Calculated properties

Q: What does r2SCAN meta-GGA give for KBi(NO3)Cl3 [P21/c]?
A: The computed VBM–CBM gap is 3.90 eV.

Task: estimate the r2SCAN meta-GGA result for Ta4InGeC2 [P-6m2].
Answer: computed Eg^SOC 0.00 eV

Q: What does r2SCAN meta-GGA give for Na3ErY2S6 [C2/m]?
A: The nearest-neighbour bond length d(Er–S) is 2.72 Å, the nearest-neighbour bond length d(Y–S) is 2.75 Å and the nearest-neighbour bond length d(Na–S) is 2.90 Å.

Q: What does r2SCAN meta-GGA give for Sr2In3Sn [Cm]?
A: The average Sr Bader charge is 1.33 e, the average In Bader charge is -0.56 e and the average Sn Bader charge is -0.99 e.

Q: What does r2SCAN meta-GGA give for Na3MnNp2N6 [C2/m]?
A: The average Bader volume of Na is 8.5 Å³, the average Bader volume of Mn is 9.9 Å³, the average Bader volume of Np is 15.2 Å³ and the average Bader volume of N is 15.7 Å³.

Q: What does r²SCAN shifted to the HSE06 gap give for Cs2CdV2O6Cl2 [Cm]?
A: The long-wavelength refractive index is 1.84, the ε∞ is 3.37, the n at 589 nm is 1.88, the Δn (long-wavelength limit) is 0.082, the birefringence at 589 nm is 0.084 and the reciprocal dispersive power is 26.

Task: estimate the r2SCAN meta-GGA result for Ra3In2MoO9 [P-3m1].
Answer: ΔEf -2.46 eV per atom

Q: What does r2SCAN meta-GGA give for InCr3S5 [C2/m]?
A: The computed V(∂Eg^dir/∂V) is 1.26 eV, the volume dependence of the magnetic moment, ∂ln m/∂ln V is 0.29 and the hydrostatic bulk modulus is 51.4 GPa.